Compound  Space group  Case  Method  Remark  Electronic DOS in a window of about ±0.4 eV centered on the Fermi energy [states/eV per atom]
ScNi6Ge4  P-6m2  In substituting for Ge (9-fold site), 1 in 12  r²SCAN  doubtful: the average over energy may be far from the value at the Fermi level itself, and can even change the other way  0.488